r²SCAN run on InVO4 (Pnc2), neutral In-on-V antisite, 24-atom cell finished: net spin moment of the cell = 2 μB, largest spin moment on one atom = 0.436 μB
HSE run on Ba4Rh2Ag (I-42d), Cu substituting for Ag, 1 in 4 finished: density of states within about 0.4 eV of the Fermi level = 0.409 states/eV per atom
r²SCAN run on Ti4Mo3 (C2/m, monoclinic) finished: lattice constant a = 7.722 Å, lattice constant b = 4.436 Å, lattice constant c = 7.052 Å, density = 7.081 g/cm³, mean distance to the nearest neighbour = 2.709 Å, mean distance from Ti to its 8 nearest neighbours = 2.757 Å
MS0 run on Rh7Co (Fm-3m), Ni substituting for Co, 1 in 4 (remark: not the ground state; doubtful: it includes the strain energy of another functional's geometry) finished: substitution energy = 0.39 eV